Crystal	Case	Method	Remark	Result
HF adsorbed on Si-terminated C49-TiSi2(021) (axes a < c < b)	-	detailed balance with unit sticking on r2SCAN+rVV10//rev-vdW-DF2	the same calculation in rev-vdW-DF2 missed its lab check on binding energies	desorption rate constant at 200 °C, log10(k/s⁻¹) 11.5; desorption rate constant at 300 °C, log10(k/s⁻¹) 11.9; desorption rate constant at 400 °C, log10(k/s⁻¹) 12.1
Mg/Sn co-doped zinc-blende AlN (12.5% Mg and 12.5% Sn, as fractions of cation sites)	cell and ions relaxed to zero stress, single Al<sub>36</sub>Mg<sub>6</sub>Sn<sub>6</sub>N<sub>48</sub> SQS cell	DFT (r2SCAN)	not checked against measurements	a-axis lattice parameter 4.478 Å
silicon (100) surface (2×1) whose dimers each carry one hydrogen atom and one OH group, with all the groups on the same side of the row	surface Si atom (bonded to H and 2 Si, and to C of the adsorbate; 1.4 Å below the adsorbate-free surface's top heavy atom) beside reacted CO (inserted into a surface Si-Si bond), 0.85 nm⁻² coverage	r2SCAN on r2SCAN+rVV10 geometries	other products may be lower	atoms-in-molecules (AIM) charge on Si in the ground state 1.19 e; final-state Bader charge of Si, including the core-hole charge -0.10 e
gallium arsenide	gallium-on-arsenic antisite defect (Ga<sub>As</sub>), defect charge -1, electron spin 1/2, point symmetry close to C_3v	r2SCAN on HSE06 geometries	-	integrated spin density summed over all As sites 0.41 electrons; integrated spin density summed over all Ga sites 0.59 electrons